First-principles data

| Crystal | Symmetry | Method | Remark | Result |
|---|---|---|---|---|
| strontium cadmium sulfide (SrCd$_{3}$S$_{4}$) | P4/mmm | PET-OMAD-S (machine-learned potential) | - | Voigt–Reuss–Hill shear modulus 32.17 GPa; E$_{VRH}$ 82.75 GPa; elastic tensor component C$_{11}$ 99.89 GPa; elastic tensor component C$_{12}$ 48.09 GPa; elastic tensor component C$_{13}$ 38.47 GPa; elastic tensor component C$_{33}$ 132.3 GPa |
| Mg-Zr-In compound MgZrIn$_{6}$ | P4/mmm | PET-MAD-S 1.6 (machine-learned potential) | - | Voigt–Reuss–Hill shear modulus 19.89 GPa; E$_{VRH}$ 53.21 GPa; elastic tensor component C$_{11}$ 84.02 GPa; elastic tensor component C$_{12}$ 46.82 GPa; elastic tensor component C$_{13}$ 37.73 GPa; elastic tensor component C$_{33}$ 79.70 GPa |
| K$_{4}$Na$_{2}$AsSb | P$\bar{6}$m2 | DFT-PBEsol | - | Voigt–Reuss–Hill shear modulus 10.20 GPa; E$_{VRH}$ 25.26 GPa; elastic tensor component C$_{11}$ 32.91 GPa; elastic tensor component C$_{12}$ 10.89 GPa; elastic tensor component C$_{13}$ 7.19 GPa |
| AcCuTeO6 | P312 | MACE-MPA-0 (machine-learned potential) | - | Voigt–Reuss–Hill shear modulus 39.94 GPa; E$_{VRH}$ 107.0 GPa; elastic tensor component C$_{11}$ 187.0 GPa; elastic tensor component C$_{12}$ 97.94 GPa; elastic tensor component C$_{13}$ 72.87 GPa; elastic tensor component C$_{33}$ 153.8 GPa |
| Ba2Zn4BiP3 | C222 | MACE-MPA-0 (machine-learned potential) | doubtful: it relaxed to a cell whose proportions differ from the given one's by over 8% | Voigt–Reuss–Hill shear modulus 18.20 GPa; E$_{VRH}$ 49.73 GPa; ω$_{max}$(Γ) of the simulation cell 239.0 1/cm; mixing enthalpy with respect to I4/mmm BaZn$_{2}$Bi$_{2}$ and I4/mmm BaZn$_{2}$P$_{2}$ 23.87 meV per atom; VRH Poisson's ratio 0.366; polycrystalline longitudinal elastic wave velocity v$_{l}$ 3.743 km/s |
| molybdenum lead antimonide (Mo$_{2}$Pb$_{3}$Sb) | Fmm2 | PET-OMat-S (machine-learned potential) | - | Voigt–Reuss–Hill shear modulus 48.60 GPa; E$_{VRH}$ 124.0 GPa; VRH Poisson's ratio 0.276; polycrystalline longitudinal elastic wave velocity v$_{l}$ 3.712 km/s; transverse acoustic velocity v$_{T}$ in polycrystalline form 2.064 km/s; Debye temperature Θ$_{D}$ from the average sound velocity 241.8 K |
| In-Al-Bi compound InAl$_{2}$Bi$_{3}$ | Imm2 | DFT-PBEsol | - | Voigt–Reuss–Hill shear modulus 19.28 GPa; E$_{VRH}$ 49.91 GPa; VRH Poisson's ratio 0.294; polycrystalline longitudinal elastic wave velocity v$_{l}$ 3.189 km/s; transverse acoustic velocity v$_{T}$ in polycrystalline form 1.721 km/s; Debye temperature Θ$_{D}$ from the average sound velocity 176.8 K |
| Zn$_{2}$SiO$_{4}$ (zinc silicate) | I$\bar{4}$2m | SevenNet-0+D3(BJ) (machine-learned potential) | - | Voigt–Reuss–Hill shear modulus 30.15 GPa; E$_{VRH}$ 81.72 GPa; elastic tensor component C$_{11}$ 118.4 GPa; elastic tensor component C$_{12}$ 78.15 GPa; elastic tensor component C$_{13}$ 84.51 GPa; elastic tensor component C$_{33}$ 114.4 GPa |